Simulation summary

A nanosheet of ZrSnSe4 (space group Cmc21) (number of layers: 2) was studied in HSE06+D3(BJ), where its theoretical Eg (direct) equals 1.319 eV.
Within HISS, the (11-20) surface of Y2SSeH2 (space group P-3m1) (3.8 Å film) is found to have a theoretical Eg (direct) of 2.842 eV.
Within DFT-PBEsol, the (110) surface of BaScAuS3 (space group Cmcm) (11.3 Å film) is found to have a theoretical Eg (direct) of 1.498 eV.
Within DFT-PBEsol, the (11-20) surface of HgAsP (space group R3m) (10.2 Å thick) is found to have a theoretical Eg (direct) of 0.442 eV.
Within HISS+SOC, the (010) surface of HgZn2Te3 (space group Imm2) (13.2 Å film) is found to have a theoretical Eg (direct) of 1.873 eV.
Within DFT-HSE06, the (11-20) surface of Cs2SnHgBr6 (space group R-3) (12.0 Å thick) is found to have a theoretical Eg (direct) of 2.248 eV.
Within HSE03, the (100) surface of AgZn2BO4 (space group I-42m) (4.7 Å film) is found to have a theoretical Eg (direct) of 2.286 eV.
Within DFT-PBEsol, the (010) surface of Hg5SeTe4 (space group Cm) (9.1 Å thick) (remark: doubtful: the cells may differ in a second way, such as a distortion that only some of them made, so their differences needn't come from the stated change) is found to have a theoretical Eg (direct) of 0.603 eV.
The (11-20) surface of Sr4HgPb2 (space group R-3m) (8.5 Å thick) was studied in HSE12, where its theoretical Eg (direct) equals 0.247 eV.
Bi3SbSe6 (space group P21/m) was studied in HSE12s, where its theoretical Eg (direct) equals 1.205 eV.
The (010) surface of InGa2AsSb2 (space group Cm) (4.3 Å film) was studied in HSEsol, where its theoretical Eg (direct) equals 1.929 eV.
BaAgP (space group P63/mmc) was studied in DFT-r2SCAN, where its theoretical Eg (direct) equals 0.787 eV.
Within HSEsol, a nanosheet of Li2PdBr6 (space group P-31m) (1 layer thick) is found to have a theoretical Eg (direct) of 2.375 eV.
cesium tetrabromogallate (space group Pnma) was studied in DFT-r2SCAN, where its theoretical Eg (direct) equals 4.031 eV.
The (110) surface of NaAuC2 (space group P4/mmm) (10.5 Å thick) was studied in HSEsol, where its theoretical Eg (direct) equals 2.438 eV.
The (100) surface of RuPS (space group P21/c) (5.3 Å thick) was studied in DFT-HSE06, where its theoretical Eg (direct) equals 0.509 eV.